Crystal & Case & Functional & Remark & W 4f7/2 BE (vs. E$_{F}$, one-point calibration to experiment) [eV] & Tungsten 4f7/2 core-electron binding energy shift (ΔCEBE) from the same level in the substrate [eV] \\
\hline
bare W(110) & surface W atom (bonded to H and 10 W; level with the adsorbate-free surface's top heavy atom; one of 2 alike) beside the adsorbed product of the step H2O → OH* + H* (H2O dissociates at a bond to H), coverage 0.88 per nm² & RPBE ΔSCF on r2SCAN+rVV10 geometries & its lab check passed, but had no case like this; the product may have lower forms & 31.18 & -0.21 \\